| crystal | symmetry | system | functional | remark | change in the work function from the clean surface's [eV] |
|---|---|---|---|---|---|
| cubic copper (Cu) | No. 225 | solute element Mg at the (100)-oriented free surface, substitutional Mg on a top-layer Cu site at the step foot of unreconstructed vicinal (9 -1 1), 11.4 Å wide terraces, one Mg every 7.6 Å along the [011] step direction | GGA-PBEsol | converged only to about 0.04 eV | 0.00 |